DFT results

[r²SCAN+rVV10] bare, unpassivated (100) MgO, surface O atom (bonded to 5 Mg, and to Ga of the adsorbate; 0.2 Å above the adsorbate-free surface's top heavy atom) beside intact adsorbed GaMe3, coverage 0.71 per nm²: distance from O to its nearest bonded Mg neighbour = 2.16 angstrom, largest bond length d(O–Mg) = 2.30 angstrom, O(surface)-Ga(adsorbate) bond distance = 2.04 angstrom